Simulation summary

hydroxylated α-Al2O3(0001), with 15.3 bridging OH per nm², V atom (in C6H14O3V; bonded to 3 O, and to O of the surface) of the adsorbed product of the step O-H* + VO(OiPr)3 → O-VO(OiPr)2* + iPrOH, coverage 0.73 per nm² by r²SCAN ΔSCF on r²SCAN+rVV10 geometries (remark: not checked against measurements; the product may have lower forms; less sure, as electrons probably drifted into a level that the hole pulls down; less sure for a transition metal in a compound) => core-level V 2p3/2 binding-energy shift (relative to V bonded to 4 O in gaseous VO(OiPr)3) -1.10 eV, final-state (screening) part of the V 2p3/2 shift (relative to V bonded to 4 O in gaseous VO(OiPr)3) -1.07 eV